First-principles data

PdPt2Co3O6 in C2/m, at 16 GPa by DFT-LDA → electronic density of states near the Fermi level (within about 0.4 eV) 0.268 states/eV per atom
InGa3TeSe3 in P3m1, +0.75% biaxial strain in the (0001) plane by PBE+D3 → calculated energy gap 0.25 eV
Al2NP in R3m, +2.4% biaxial strain in the (0001) plane by DFT (PBEsol) → a 3.528 angstrom, cell parameter along the c axis 17.24 angstrom, calculated density 2.652 g cm⁻³, mean distance to the closest neighbouring atom 2.042 angstrom, distance from phosphorus to the closest atom in its first coordination shell 2.269 angstrom, distance from P to its farthest first-shell neighbor 2.345 angstrom
CsLuSn2O6 in I-42m by SevenNet-l3i5 (machine-learned potential) → E_form -1.88 eV/atom
InAlPAs in Pm by DFT (PBE) (remark: doubtful: it includes the strain energy of another functional's geometry) → E_form -0.38 eV/atom
BeY3PS4 in P-43m, on the lattice of BeSc3PS4 by DFT (PBE) → mean distance to the closest neighbouring atom 2.278 angstrom, mean distance between the yttrium site and the 6 closest atoms 2.687 angstrom
L12 Fe3Pd, no spin by DFT (PBE) → electronic density of states near the Fermi level (within about 0.4 eV) 2.001 states/eV per atom
RuFe2Pt in P4/mmm by DFT (PBE) → electronic density of states near the Fermi level (within about 0.4 eV) 0.975 states/eV per atom, highest spin magnetic moment among all atomic sites 2.599 Bohr magnetons
HfTi2VO8 in Pmmm, +5.4% shear strain between [010] and [001] by PBE+U → calculated energy gap 1.47 eV
Al5P3As2 in Cm by GFN1-xTB (tight binding) (remark: without LO-TO splitting) → top zone-centre optical mode 403 1/cm
ZrCr2N3 in I4/mmm by PET-OMat-S (machine-learned potential) (remark: not the ground state) → lowest Γ-point phonon frequency excluding acoustic modes (imaginary reported as negative) -68.43 1/cm
Sb4S3SeTe2, sheet, +4% uniaxial strain along a shortest lattice vector by PET-OMat-S (machine-learned potential) → lowest Γ-point phonon frequency excluding acoustic modes (imaginary reported as negative) -54.43 1/cm
Mo6PtAl in P-4m2, +1.5% uniaxial strain along [100] by DFT (PBE) → calculated energy gap 0.00 eV
RuIr in P4/mmm, +1.5% biaxial strain in the (001) plane by DFT (PBEsol) → lowest Γ-point phonon frequency excluding acoustic modes (imaginary reported as negative) 152.7 1/cm
TaNb3Se6 in Pm by DFT (PBEsol) → a 6.507 angstrom, unit-cell edge length b 3.373 angstrom, cell parameter along the c axis 9.128 angstrom, calculated density 7.963 g cm⁻³, mean distance to the closest neighbouring atom 2.563 angstrom, cell angle beta (conventional cell) 103.6 °
PbGeCO in P3m1 by rSCAN → calculated energy gap 0.00 eV